{"formula": "Eu4Sb2O", "sg": "I4/mmm", "case": "+1.6% biaxial strain in the (001) plane", "xc": "HSE06", "theoretical band gap [eV]": 0.00}
{"formula": "ordered Sr2Zn0.5Cd0.5Sn2OS6", "sg": "P-4, No. 81", "case": "in the Sr4ZnCdGe4O2S12 lattice", "xc": "HSE06", "theoretical band gap [eV]": 3.24}
{"formula": "SnTiSr2O6", "sg": "Pmm2, No. 25", "xc": "B3LYP+SOC", "theoretical band gap [eV]": 4.25}
{"formula": "CoPdNiSi6", "sg": "P3m1", "xc": "HSE06", "theoretical band gap [eV]": 0.00}
{"formula": "ordered Zn0.5Cd0.5S0.5Se0.25Te0.25", "sg": "Fmm2, No. 42", "xc": "HSE06", "theoretical band gap [eV]": 1.73}
{"formula": "Rb2Te5", "sg": "C2/m", "xc": "HSE06", "theoretical band gap [eV]": 1.02}
{"formula": "Ba2MnSe4", "sg": "I4/mmm", "xc": "HSE06", "remark": "not the ground state", "theoretical band gap [eV]": 0.00}
{"formula": "C14H14N4O6", "sg": "P-1, No. 2", "case": "ε_[100] = -1.5%, uniaxial", "xc": "rVV10", "theoretical band gap [eV]": 1.72}